First-principles data

HfTeSe, ultrathin sheet
functional: r2SCAN+rVV10
remark: doubtful: the cell and its end members may not have kept one structure
E_mix (reference: HfSe2 and HfTe2 sheets of the same type): 9.697 meV/atom

Hf4Te7Se, ultrathin sheet
functional: DFT (PBE)
remark: doubtful: the cell and its end members may not have kept one structure
E_mix (reference: HfSe2 and HfTe2 sheets of the same type): 1.410 meV/atom